crystal; space group; theory; low-frequency dielectric constant
titanium pyroarsenate; C2/c; r2SCAN; 17.1